Simulation summary

cubic Y2O3 (Ia-3), N on O's site next to a vacancy of Y, charge 0, spin 1, on the Y site with 6 O at a mean 2.28 Å, about C1 symmetry, nucleus: O with 4 Y at 2.29 to 2.31 Å, 3.71 Å from the atom with the most spin; DD-PBE0 on HSE06 geometries (remark: the sign means little, as η is near 1); quadrupole coupling eQVzz/h of ¹⁷O: 0.82 MHz
amorphous InGaZnO4, O atom (bonded to 1 In, 1 Ga and 3 Zn; 2.65 Å from the defect) at an O vacancy holding one H (charge -1; as H on metal; the missing O was bonded to 1 Ga and 3 Zn; nearest metals Zn at 1.6 Å, Zn at 1.8 Å, Ga at 1.9 Å, Zn at 2.0 Å and In at 3.4 Å); HSE06 on r2SCAN geometries (remark: such values missed their lab check; a learned potential made the glass; metals trap two of the electrons, and in HSE06 such forms are almost never as stable as charge +1); quadrupole coupling C_Q of ¹⁷O: -2.33 MHz
bare GaP(110), etch step COF2(g) → COF (on 1 P) + F (on 1 Ga) (COF2 breaking its C-F bond), 1.25 nm² cell; ωB97M-V//r2SCAN+rVV10 (remark: not checked against measurements; the adsorbed state is a chemically bound adduct; the path starts from an adduct); adsorption energy before reaction (negative if bound): -0.64 eV
amorphous Ga2O3, Ga atom (bonded to 5 O; 2.50 Å from the defect) at an O vacancy with one H 3.0 Å away (charge -1; as H on metal; the missing O was bonded to 3 Ga; the metals nearest to the vacant site are Ga at 1.0 Å, Ga at 1.8 Å, Ga at 2.5 Å, Ga at 3.0 Å and Ga at 3.2 Å); LAK on r2SCAN geometries (remark: such values missed their lab check; a learned potential made the glass; metals trap two of the electrons; includes a lasting rearrangement of the glass); quadrupole coupling C_Q of ⁷¹Ga: -12.9 MHz
electrode reaction [Cu(C3H6NO2)(H2O)4]⁺ + e⁻ ⇄ [Cu(C3H6NO2)(H2O)] + 3H2O (aqueous), ligand, in any protonation state: β-alaninate; ωB97M-V/SMD//B3LYP-D4 with no outer waters and a literature proton hydration energy (remark: this method missed its lab check; the method's mean absolute error on like measurements is 0.49 V); standard reduction potential vs SHE: 0.31 V
amorphous In-Ga-Zn oxide (In:Ga:Zn = 1:2:1), O atom (bonded to 3 In and 1 Ga; 2.78 Å from the defect) at an O vacancy with two H 2.2 and 4.7 Å away (charge +2; as one H on metal and a hydroxyl; the missing O was bonded to 2 In, 1 Ga and 1 Zn; the metals nearest to the vacant site are Zn at 2.0 Å, Ga at 2.1 Å, In at 2.5 Å, In at 2.9 Å and Ga at 3.2 Å); r2SCAN (remark: not checked against measurements; a learned potential made the glass; without the cell's charged background, about 0.2 eV higher per unit of positive charge; with the core hole its sign may differ); initial-state O 1s binding-energy shift (relative to its element's mean in the defect-free film): 0.43 eV; initial-state O 1s binding-energy shift (relative to the same atom without the defect): 0.28 eV
(101)-oriented alpha-cristobalite SiO2 with 4.9 Q3 Si-OH surface sites per nm², band of the C-O stretch of CO bonded to Ru (the lower in wavenumber of 2 such; one mode per cell) at the reacting site after the step Ru(chd)(CO)3 → Ru(chd)(CO)2* + CO (chd = 1,3-cyclohexadiene), lateral cell size 1.6 nm²; r2SCAN+rVV10 (remark: the product may have lower forms); mean length of the stretching bonds: 1.164 Å; Cartesian force constant between the bond's two atoms (along the bond): 89.9 eV/Å²
β-Si3N4(0001) with surface densities of 6.0 nm⁻² for NH2 and 6.0 nm⁻² for NH, band of the twist of NH2 bonded to Hf and N (mixed with the rock of NH2 bonded to Hf and N; bend of NH bonded to Hf and N; one mode per cell) at the reacting site after the step N-HfCl3* + N2H4 → N-HfCl2(NHNH2)* + HCl (earlier: HfCl4 binds at N-H and loses Cl as HCl), lateral cell size 1.5 nm²; r2SCAN+rVV10 (remark: such values missed their lab check in r2SCAN+rVV10; the product may have lower forms); harmonic wavenumber: 1160 cm-1; harmonic wavenumber with D in place of H: 861 cm-1